Computed values

Task: estimate the HSE result for a nearest-neighbor C_i–P_C pair in 4H-SiC [No. 186] (C k-site, spin moment 0 μB at q = +3, 1 μB at q = +2, not the ground-state structure at q = +3 but a metastable one) (remark: it has rearranged away from the named sites; the pair isn't bound at some charges).
Answer: transition level above valence band (+3/+2) 0.35 eV and transition level below conduction band (+3/+2) 2.79 eV

Q: What does r²SCAN+rVV10 give for a bilayer of GaSe-type Ga2SSe (S-Ga-Ga-Se from the bottom) on H-MoTe2 in AbA CbbC stacking (anion positions in capital letters, lowest plane first, strained to remove the lattice mismatch) (remark: not checked against measurements)?
A: The energy relative to AbA BaaB stacking is 11.16 meV per unit cell, the interlayer spacing between the facing atomic planes is 3.425 Å, the electrostatic potential step (vacuum above minus below) is 253.6 mV, the interlayer shear mode of rigid layers is 12.3 cm-1, the interlayer breathing mode of rigid layers is 23.4 cm-1 and the electron transfer from the lower layer to the upper is -0.53 ×10¹² cm⁻².

Q: What does HSE06 on r²SCAN geometries give for an O atom (bonded to 2 Ga and 2 Zn; 3.74 Å from the defect) at an O vacancy holding one H (charge +1; as H on metal; the missing O was bonded to 2 Ga and 1 Zn; nearest metals Ga at 1.7 Å, Zn at 1.8 Å, Ga at 3.0 Å, Zn at 3.3 Å and Ga at 3.5 Å) in amorphous gallium zinc oxide with an atomic Ga:Zn ratio of 2:1 (remark: such values missed their lab check; a learned potential made the glass)?
A: The quadrupole coupling C_Q of ¹⁷O is -2.73 MHz.

Task: estimate the DD-PBE0 on HSE06 geometries result for Au on Si's site next to interstitial Li in diamond cubic Si [Fd-3m] (charge -1, spin 1/2, about C1 symmetry, nucleus: Si with 3 Si at 2.34 to 2.37 Å, 1 Au at 2.44 Å and 1 Li at 2.71 Å, with the most spin) (remark: the isotropic part lacks core polarization).
Answer: isotropic ²⁹Si hyperfine coupling a -153 MHz and axial ²⁹Si hyperfine coupling b (A∥ = a + 2b) -27.2 MHz

Q: What does PBEsol ΔSCF on r²SCAN+rVV10 geometries give for a C atom (bonded to H, 2 C and Ru, and to Si of the surface) of intact adsorbed (benzene)(1,3-cyclohexadiene)ruthenium on dehydrated a-SiO2 surface carrying free OH groups (1.4 per nm²) alongside strained, exposed Si atoms (at a coverage of 0.69/nm²) (remark: not checked against measurements; one small patch, and a learned potential made the glass; the surface is metastable, as it has a lower form)?
A: The core-level C 1s binding-energy shift (relative to C bonded to H, 2 C and Ru in gaseous Ru(C6H6)(chd), 1.43, 1.52 and 2.16 Å from its heavy neighbours) is 1.84 eV.

Q: What does RPBE//r²SCAN+rVV10 give for the reaction SiMe3Cl → SiMe3* + Cl* (dissociative adsorption) on bare monoclinic HfO2(-111) (1.31 nm² cell) (remark: r2SCAN+rVV10 missed its lab check on barriers; a lower path may exist; the product has a lower form)?
A: The reverse barrier is 1.67 eV.

Task: estimate the result of a mean-field microkinetic model on RPBE//rev-vdW-DF2 (worse than guessing on published processes) for thermal ALD of Mo on Mo(111) from Mo(PhEt)2, then O2 (doses: 10 Pa for 2 s then 100 Pa for 10 s, with 5 s purges, PhEt: ethylbenzene) (remark: this model missed its lab check; the growth of metal is probably false, as such processes give oxides; the precursor already loosens a ligand as it lands; the model has no sink for the precursor's carbon, so any that stays limits growth; saturation is unsure, as dense layers rebuild the surface; no growth of Mo, with solid Mo4O11 favoured; that may be false, as this functional puts deposition too far uphill).
Answer: net Mo growth per cycle (100 °C) 0.00 atoms/nm², net Mo growth per cycle (200 °C) 0.00 atoms/nm², net Mo growth per cycle (300 °C) 0.00 atoms/nm² and net Mo growth per cycle (400 °C) 0.00 atoms/nm²

Task: estimate the rev-vdW-DF2 result for Br loss from SiH2Br2* to give SiH2Br* and Br* on the Si-terminated (210) facet of HfSi (axis convention b < c < a) (remark: it probably has a faster way to split).
Answer: Br-Si distance in the transition state (breaking bond) 2.78 Å, magnitude of the transition state's imaginary frequency (rigid slab) 95 cm-1, net Bader charge on the adsorbate in the transition state -0.92 e and zero-point correction to the forward barrier -0.03 eV